[DFT-r2SCAN] Cu2PdMg4 [R-3m, rhombohedral]: atomic volume = 17 Å^3/atom
[DFT-r2SCAN] AlPtSr2O6 [P-1, triclinic]: interband contribution to ε_2 at 3 eV = 0.90, interband contribution to ε_2 at 5 eV = 3.3
[DFT-r2SCAN] Sr2Zn3 [Cmcm]: unscreened Drude plasma energy = 4.18 eV, minimum unscreened ħω_p over polarizations = 3.45 eV, lowest plasmon excitation energy = 10.03 eV, −ε_1/ε_2 at 633 nm = 1.3, opaque-surface solar absorptance α_sol = 28 %, visible light transmittance of a 10 nm film = 47 %
[r2SCAN+U+rVV10] PuNiCl6 [C2/m, monoclinic]: atomic volume = 25 Å^3/atom
[r2SCAN+U] SnAl2FeO6 [P1, triclinic]: elastic constant C44 = 60.2 GPa, elastic constant C55 = 89.8 GPa, elastic constant C66 = 114 GPa, elastic constant C14 = 10.1 GPa, elastic constant C15 = 10.3 GPa, elastic constant C16 = 1.1 GPa
[DFT-r2SCAN] Mg4PdIn3 [P4/mmm] (remark: metallic, and in good metals electrons carry most of the heat): Pugh's ratio B/G = 2.78, longitudinal elastic wave velocity (v_l) = 3.87 km s⁻¹, shear sound velocity = 1.91 km s⁻¹, average acoustic velocity = 2.14 km s⁻¹, θ_D = 232 K, κ_L,min = 0.56 W/m·K
[r2SCAN+rVV10] Ga2Mg2SeS4 [P-3m1, trigonal]: VBM-referenced center of mass of the occupied S 3p partial DOS = -3.44 eV
[r2SCAN+rVV10] HfKSe2F [P21/m, monoclinic]: potassium electric field gradient (V_zz) = 1.07 ×10²¹ V/m², (V_xx − V_yy)/V_zz at the K site = 0.39, modulus of the potassium nuclear quadrupole coupling e²Qq/h = 1.56 MHz, frequency of the uppermost K NQR line = 0.799 MHz, hafnium electric field gradient (V_zz) = -14.7 ×10²¹ V/m², (V_xx − V_yy)/V_zz at the Hf site = 0.06
[DFT-r2SCAN] Ga2Ir2Y [I4/mmm, tetragonal], 193Ir Mössbauer spectrum: Ir isomer shift δ (vs. Ir metal) = -0.36 mm/s
[DFT-r2SCAN] Al2SiO [I-42d, tetragonal]: d_NN(Al–O) = 1.96 Å, d_NN(Al–Si) = 2.42 Å
[DFT-r2SCAN] La2Cu4AuSi3 [P-4m2]: bandwidth of hyperbolic dispersion = 0.00 eV, average interband dielectric loss factor ε″ over the 800–2500 nm band = 35
[DFT-HSE06] SrCd3C4O12 [R32, rhombohedral]: computed minimum direct band gap = 5.61 eV, computed E_g^SOC = 5.06 eV
[r2SCAN shifted to the HSE06 gap with spin–orbit coupling] ScAgTe2 [R3m, rhombohedral]: computed absorption onset energy minus bandgap = 0.91 eV, direct absorption onset at α = 10 μm⁻¹ = 1.94 eV, absorption coefficient at 589 nm from direct transitions = 15 per μm, ideal solar conversion efficiency of a 0.5 micron thick PV cell without phonon-assisted absorption = 8.7 %
[DFT-r2SCAN] U3CaNa4N8 [R-3m, rhombohedral]: d_NN(U–N) = 2.16 Å, d_NN(Ca–N) = 2.44 Å, d_NN(Na–N) = 2.52 Å
[DFT-r2SCAN] Y2Co2Zn [Immm]: DOS(E_F) = 0.56 per eV per atom
[DFT-r2SCAN] Ga3CuPd12 [P4/mmm, tetragonal]: interband contribution to ε_2 at 3 eV = 12, interband contribution to ε_2 at 5 eV = 6.5